Computed values

| compound | symmetry | theory | result |
|---|---|---|---|
| Hf6CO | P-31c, no. 163 | r²SCAN | theoretical density 12.94 g/cc; decomposition energy (negative if stable) 43 meV per atom; cohesive energy of the solid 7.13 eV atom⁻¹; electronic density of states at the Fermi level N(E_F) 0.23 per eV per atom |
| CuHg2AlSe4 | I-4, no. 82 | r²SCAN+rVV10 | theoretical density 6.75 g/cc; decomposition energy (negative if stable) 7 meV per atom; cohesive energy of the solid 3.01 eV atom⁻¹ |
| Hf3SnO8 | P1 | r²SCAN+rVV10 | theoretical density 9.36 g/cc; decomposition energy (negative if stable) 33 meV per atom; cohesive energy of the solid 7.21 eV atom⁻¹ |
| LiPtGe | P6_3/mmc, no. 194 | r²SCAN+rVV10 | theoretical density 10.42 g/cc; decomposition energy (negative if stable) 18 meV per atom; cohesive energy of the solid 4.54 eV atom⁻¹; electronic density of states at the Fermi level N(E_F) 0.30 per eV per atom |
| Er4GaS2 | Cmcm | r²SCAN | theoretical density 8.30 g/cc; decomposition energy (negative if stable) 7 meV per atom; electronic density of states at the Fermi level N(E_F) 0.54 per eV per atom |
| Ta2Ru | I4/mmm, no. 139 | PBEsol | theoretical density 15.82 g/cc; decomposition energy (negative if stable) 18 meV per atom; electronic density of states at the Fermi level N(E_F) 0.97 per eV per atom |
| TaNi5Zn2 | P4/mmm, no. 123 | r²SCAN | theoretical density 10.63 g/cc; decomposition energy (negative if stable) 30 meV per atom; cohesive energy of the solid 4.55 eV atom⁻¹; electronic density of states at the Fermi level N(E_F) 0.72 per eV per atom |
| SbP3O9 | Cc, no. 9 | r²SCAN | theoretical density 3.07 g/cc; decomposition energy (negative if stable) 0 meV per atom; cohesive energy of the solid 5.04 eV atom⁻¹ |
| AgCd2AlSe4 | I-42m, no. 121 | r²SCAN+rVV10 | theoretical density 5.33 g/cc; decomposition energy (negative if stable) -1 meV per atom; cohesive energy of the solid 3.27 eV atom⁻¹ |
| Lu4Zr3O12 | P-1, no. 2 | r²SCAN+rVV10 | theoretical density 8.02 g/cc; decomposition energy (negative if stable) -22 meV per atom; cohesive energy of the solid 7.56 eV atom⁻¹ |
| PrRu2Ge2 | I4/mmm, no. 139 | r²SCAN+rVV10 | theoretical density 8.87 g/cc; decomposition energy (negative if stable) -117 meV per atom; electronic density of states at the Fermi level N(E_F) 0.41 per eV per atom |
| Sc3SiTe2 | R-3m, no. 166 | r²SCAN | theoretical density 4.82 g/cc; decomposition energy (negative if stable) 10 meV per atom; cohesive energy of the solid 4.74 eV atom⁻¹; electronic density of states at the Fermi level N(E_F) 0.52 per eV per atom |
| YNiGe2 | Cmcm | r²SCAN | theoretical density 6.91 g/cc; decomposition energy (negative if stable) -16 meV per atom; cohesive energy of the solid 4.88 eV atom⁻¹; electronic density of states at the Fermi level N(E_F) 0.39 per eV per atom |
| MgSnAsP | Cc, no. 9 | r²SCAN+rVV10 | theoretical density 3.97 g/cc; decomposition energy (negative if stable) 2 meV per atom; cohesive energy of the solid 3.37 eV atom⁻¹ |
| AgPtPS2 | Cmc2_1, no. 36 | rev-vdW-DF2 | theoretical density 7.18 g/cc; decomposition energy (negative if stable) 6 meV per atom |
| LiSb4Te7 | P-3m1 | optB86b-vdW | theoretical density 6.23 g/cc; decomposition energy (negative if stable) 17 meV per atom; electronic density of states at the Fermi level N(E_F) 0.36 per eV per atom |
| Ho2SCl2 | R-3m, no. 166 | vdW-DF3-opt2 | theoretical density 6.25 g/cc; decomposition energy (negative if stable) -24 meV per atom; electronic density of states at the Fermi level N(E_F) 0.33 per eV per atom |
| Nd2Ga2Se | R-3m | HSE06 | theoretical density 6.96 g/cc; decomposition energy (negative if stable) -61 meV per atom |
| Mg5VN5 | Pbcm, no. 57 | r²SCAN | theoretical density 3.21 g/cc; decomposition energy (negative if stable) 23 meV per atom; cohesive energy of the solid 4.41 eV atom⁻¹ |
| GaNb4S8 | F-43m | r²SCAN | theoretical density 4.59 g/cc; decomposition energy (negative if stable) 22 meV per atom; cohesive energy of the solid 5.21 eV atom⁻¹; electronic density of states at the Fermi level N(E_F) 0.50 per eV per atom |
| HfTe4 | P4/mcc, no. 124 | r²SCAN+rVV10 | theoretical density 7.32 g/cc; decomposition energy (negative if stable) 24 meV per atom; cohesive energy of the solid 3.91 eV atom⁻¹; electronic density of states at the Fermi level N(E_F) 0.19 per eV per atom |
| TaNiPt2 | Pmmn, no. 59 | r²SCAN | theoretical density 18.06 g/cc; decomposition energy (negative if stable) -46 meV per atom; cohesive energy of the solid 6.69 eV atom⁻¹; electronic density of states at the Fermi level N(E_F) 0.47 per eV per atom |
| CaGdO2 | R-3m, no. 166 | r²SCAN | theoretical density 6.76 g/cc; decomposition energy (negative if stable) 110 meV per atom; cohesive energy of the solid 5.99 eV atom⁻¹; electronic density of states at the Fermi level N(E_F) 0.27 per eV per atom |
| NaGa4 | I4/mmm, no. 139 | r²SCAN | theoretical density 5.12 g/cc; decomposition energy (negative if stable) -33 meV per atom; cohesive energy of the solid 2.67 eV atom⁻¹; electronic density of states at the Fermi level N(E_F) 0.18 per eV per atom |